DFT results

Task: estimate the HSE result for a (001)-oriented film of Lu2ZrO5 (thickness: approx. 11 Å, indexing: ordered cell).
Answer: ionization potential 5.58 eV

Task: estimate the r²SCAN result for a neutral Ti vacancy (11-fold site) in Ti6CoSe2 (P31m) (27-atom cell).
Answer: DOS within ~0.4 eV of E_F 0.815 states/eV per atom

Q: What does GGA-PBEsol give for Fe_Ni in Zr2NiGe2 (#12) (1 of 6 replaced)?
A: The substitution energy is 0.65 eV.

Task: estimate the PET-OMat-S (machine-learned potential) result for Cd_In in ordered In0.25Al0.75P (#160) (1 of 4 replaced).
Answer: substitution energy 0.79 eV

Task: estimate the rVV10 result for a 2D form of Ga3TeSeS (#8) (1 ML).
Answer: cleavage energy 0.31 J/m2

Task: estimate the r²SCAN-L result for RuIrCuAl (#99).
Answer: DOS within ~0.4 eV of E_F 0.765 states/eV per atom

Task: estimate the GGA-PBEsol result for Zn_Pt in PuPt2 (#227) (1 of 16 replaced).
Answer: cell parameter a 7.594 Å, ⟨d⟩ from the doped site to its 6 NNs 2.604 Å and ΔV/V (per-atom volumes) -0.277 %

Task: estimate the HSE result for the AgCu4Al2(100) surface (#139) (d_slab = 4.5 Å) (remark: doubtful).
Answer: DOS within ~0.2 eV of E_F 0.198 states/eV per atom

Task: estimate the HSE result for Hg_Na in CsNaSe (#129) (1 of 8 replaced).
Answer: theoretical largest E_g near the Fermi energy 1.607 eV and theoretical electronic gap between occupied and empty levels 0.000 eV

Task: estimate the HSE result for Cs2As2P (Fmmm).
Answer: formation energy -0.49 eV/atom

Task: estimate the r²SCAN result for Mg substituting for Zn (site 1 of 2) in Ag6Zn6Sn (C2/m) (1 in 12).
Answer: substitution energy -0.09 eV

Task: estimate the PET-OMAD-S+D3(BJ) (machine-learned potential) result for CaP4 (#14) (remark: without LO-TO splitting).
Answer: highest-frequency Γ mode without LO–TO splitting 476 cm⁻¹

Q: What does GGA-PBEsol give for InAl3P3Sb (Pm)?
A: The longitudinal sound velocity v_l (polycrystalline) is 5.728 km/s, the transverse acoustic velocity v_T in polycrystalline form is 3.159 km/s and the elastic Debye temperature θ_D is 365.2 K.

Task: estimate the r²SCAN result for Bi substituting for Mg in MgY2Te4 (I41/amd) (1 in 4).
Answer: substitution energy 3.00 eV

Q: What does HSE give for neutral V_Pd in Hf4PdCu (#123) (periodic cell with 54 atoms)?
A: The DOS within ~0.4 eV of E_F is 0.532 states/eV per atom.

Q: What does HSE give for neutral V_Rh in SrMg2Rh2 (#139) (vs. pure elements, 25 atoms/cell) (remark: doubtful: it includes the strain energy of another functional's geometry)?
A: The formation energy E_f is 0.72 eV.

Q: What does DFT-LDA give for the Mg4Sn3(110) surface (#71) (d_slab = 7.9 Å)?
A: The electron work function is 4.03 eV.

Q: What does HSE give for Ru_Si in thortveitite-type scandium disilicate (1 of 8 replaced)?
A: The cell parameter a is 6.557 Å, the unit-cell parameter b is 8.515 Å, the lattice parameter c is 4.732 Å, the ⟨d⟩ from the doped site to its 4 NNs is 1.887 Å and the ΔV/V (per-atom volumes) is 1.761 %.

Task: estimate the SCAN+rVV10 result for neutral Al_In (site 3 of 3) in In5AlP6 (#25) (vs. pure elements, 24 atoms/cell) (remark: doubtful: it includes the strain energy of another functional's geometry).
Answer: formation energy E_f -0.67 eV

Task: estimate the GGA-PBEsol result for a (11-20) film of Cs4KH5 (about 9 Å thick (on the ordered crystal's own axes), with Tl for the outermost Cs).
Answer: ionization potential 3.97 eV

Q: What does HSE12 give for the FeRhPd(110) surface (#129) (d_slab = 3.8 Å) (remark: doubtful)?
A: The electron work function is 4.42 eV.

Q: What does HSE give for S_Se (site 1 of 2) in ScSe (scandium monoselenide) (#194) (1 of 16 replaced)?
A: The DOS within ~0.4 eV of E_F is 0.331 states/eV per atom.

Q: What does PET-MAD-S 1.6 (machine-learned potential) give for NaCdP (F-43m)?
A: The longitudinal sound velocity v_l (polycrystalline) is 4.576 km/s, the transverse acoustic velocity v_T in polycrystalline form is 2.688 km/s and the elastic Debye temperature θ_D is 319.0 K.

Q: What does GGA-PBEsol give for the RuCo3Cu(11-20) surface (#160) (d_slab = 3.8 Å)?
A: The electron work function is 4.46 eV.